Calculated properties

Crystal	Symmetry	System	Theory	Result
ordered Sn0.5Ge0.5Te	R3m	-	r²SCAN	density ρ 6.08 g/cc; energy relative to competing phases 30 meV per atom; energy of cohesion 3.06 eV/atom
Ga2GeB2O8	P21/c	-	r²SCAN	rigidity modulus 110 GPa; Young's modulus 277 GPa
Sc3InO6	R3	temperature: 900, carriers: electrons, doping: 19	AMSET, without screening, in r2SCAN with spin-orbit coupling	μ_e (AMSET, 900 K) 3 cm²/Vs; n-type Seebeck coefficient S (10¹⁹ cm⁻³, 900 K, AMSET) -420 μV K⁻¹; AMSET power factor at 900 K and optimal electron doping 3.1 μW/(cm K²)
Sr2Ca2Bi3PaO12	P1	-	HSE	magnetic moment per atom 0.00 μB per atom
Be3WN4	P-43m	-	r²SCAN	rigidity modulus 119 GPa; Young's modulus 297 GPa
Si2ON2	Pbcn	-	HSE	calculated E_g^dir 6.70 eV
Sc2NbB5	Cmcm	(170) surface	r²SCAN	γ_surf 2.96 J m⁻²
Al4GeC4	P63mc	-	r²SCAN	cell volume per atom 11.6 Å³ per atom
Ta2NbRe2	I4/mmm	(107) surface	r²SCAN	work function φ 4.41 eV
ordered MgTe0.5Se0.5	P-4m2	temperature: 300	Boltzmann equation in PET-MAD, on a structure that the potential relaxed and DFT didn't	proportion of lattice thermal conductivity due to interband phonon tunnelling at 300 K (Boltzmann transport, machine-learned interatomic potential) 0.37 %; four-phonon scattering fraction for heat-carrying phonons at 300 K (BTE, MLIP) 15.6 %; phonon mean free path at 50% cumulative lattice thermal conductivity at 300 K (BTE, machine-learning potential) 100.6 nm; lattice thermal conductivity κ_a at 300 K (Boltzmann transport, ML potential) 15.47 W/mK; lattice thermal conductivity along the b axis at 300 K from the Boltzmann transport equation with a machine-learning potential 15.47 W/mK; κ_L along c at 300 K (MLIP-BTE) 13.21 W/mK
CdAs2	Pna21	carriers: holes	a model fitted to full electron-phonon transport (PBEsol, on bands fitted to HSE06's, with spin-orbit coupling)	optimal orientation-averaged p-type S²σ from a model fitted to full e-ph matrix elements 16 μW/(cm K²)
CoCuSi4	R-3m	spin-orbit: if heavy	linear response in r2SCAN	EPC constant λ 0.45
Tl4Ge7S3	P-3m1	-	HSE	calculated E_g^dir 0.73 eV
LiCuS	F-43m	-	DD-r2SCANH with spin-orbit coupling	smallest vertical gap relative to the band gap E_g, both from DD-r2SCANH 0.00 eV
Os2HfSi	Fm-3m	-	r²SCAN	density ρ 16.43 g/cc; energy relative to competing phases 161 meV per atom; energy of cohesion 7.34 eV/atom
LiAlS2	P-4m2	(113) surface	r²SCAN	γ_surf 0.69 J m⁻²
Fe3Ag2Au3	P4/mmm	-	r²SCAN	cell volume per atom 15.4 Å³ per atom
BiSbTe2Se	R3m	-	HSE	calculated E_g^dir 0.73 eV
Cu5HgSn2Te4Se4	P2	-	r²SCAN	cell volume per atom 26.1 Å³ per atom
CuGaGeSiAsP3	P1	-	an optimally tuned hybrid (PBE-based, with a spin-orbit correction)	calculated lowest direct band gap minus fundamental band gap from the optimally tuned hybrid 0.21 eV
ordered Hf0.5Zr0.5Se	P-6m2	-	r2SCAN+rVV10	cell volume per atom 19.8 Å³ per atom
ZrNiAl2	Cmcm	(010) surface, no spin	r2SCAN+rVV10	work function φ 3.63 eV
MgBeSe2	I-42d	temperature: 300	Boltzmann equation in PET-MAD, on a structure that the potential relaxed and DFT didn't	proportion of lattice thermal conductivity due to interband phonon tunnelling at 300 K (Boltzmann transport, machine-learned interatomic potential) 0.80 %; four-phonon scattering fraction for heat-carrying phonons at 300 K (BTE, MLIP) 8.2 %; phonon mean free path at 50% cumulative lattice thermal conductivity at 300 K (BTE, machine-learning potential) 110.9 nm; lattice thermal conductivity κ_a at 300 K (Boltzmann transport, ML potential) 20.94 W/mK; lattice thermal conductivity along the b axis at 300 K from the Boltzmann transport equation with a machine-learning potential 20.94 W/mK; κ_L along c at 300 K (MLIP-BTE) 18.34 W/mK
Sc2NbMo2C4H	R-3m	(0001) surface	GGA-PBEsol	γ_surf 0.82 J m⁻²